Computed values

We ran DFT (PBEsol) on the band of the antisymmetric C-H stretch of CH3 bonded to Si (6 modes per cell) at the reacting site after the step N-H* + SiMe3(NMe2) → N-SiMe3* + HNMe2 on (101̄0) face of beta-Si₃N₄ carrying 4.5 NH₂ sites and 4.5 NH sites per nm² (lateral cell size 1.3 nm²) (remark: such values missed their lab check in r2SCAN+rVV10; the product may have lower forms) and found that its ω_harm (intensity-weighted mean) is 3033 cm^-1.